First-principles data

Compound  Case  Theory  Remark  Coadsorption energy of the two molecules before reaction (negative when bound) [eV]  Reaction energy with reactants and products at infinite separation [eV]  net energy change from isolated reactants to isolated products at the most favorable site examined [eV]  ΔE_rxn from separated reactants to products still adsorbed on the surface [eV]  Desorption energy of both gaseous products [eV]
α-cristobalite SiO₂(101) surface with 4.9 single silanol groups/nm²  reaction O-H* + SiMe(OMe)3 + MeNH2 → O-SiMe(OMe)2* + MeOH + MeNH2 (first ligand exchange), simulation cell of area 1.63 nm²  HSE06-D3(BJ)//r2SCAN+rVV10  not checked against measurements  -1.90  -0.67  -0.94  -1.74  1.07